First-principles data

Within r²SCAN+D3(BJ)-ATM, the (110) surface of Nb3Ir4Zn [P4/mmm] (10.1 Å film) is found to have an E_vac − E_F of 4.6 eV.

The (11-20) surface of SrNiTeO6 [P312] (5.0 Å film) was studied in HISS, where its ionization potential (IP) equals 9.0 eV.

Within HSE06 hybrid DFT, Co replacing vanadium in tetragonal zircon VBiO4 (1 in 6) is found to have a calculated energy separation between the highest filled and lowest empty states of 0.000 eV, a net spin magnetic moment per cell of 4 μB and a largest atomic spin magnetic moment of 2.925 μB.

zinc aluminum tin nitride (ZnAl6SnN8) [P-42m] was studied in r2SCAN meta-GGA, where its unit-cell parameter a equals 4.487 Å and its unit-cell parameter c equals 8.859 Å.